{"formula": "Ga2BeS4", "sg": "I-42m, tetragonal", "xc": "DFT-r2SCAN", "ε_elec from r2SCAN": 5.50}
{"formula": "Ga2BeSe4", "sg": "I-42m, tetragonal", "xc": "DFT-r2SCAN", "ε_elec from r2SCAN": 6.76}